Q: What does PET-OMAD-S (machine-learned potential) give for TiTaW2N4 in P3m1?
A: The lowest zone-centre optic mode frequency (negative when imaginary) is -32.68 cm^-1.